{"formula": "rhombohedral InGa2AlO6", "sg": "R3, #146", "case": "ordered R3 structure with 42% unlike-atom pairs", "xc": "SCAN", "remark": "doubtful: it includes the strain energy of another functional's geometry", "energy relative to the R3 order with 100% unlike pairs [meV/atom]": 3.182}
{"formula": "rhombohedral Li2TaNbO6", "sg": "R3, #146", "case": "ordered R3 structure with 23% unlike-atom pairs", "xc": "PBE", "remark": "doubtful: it includes the strain energy of another functional's geometry", "energy relative to the R3 order with 100% unlike pairs [meV/atom]": 145.6}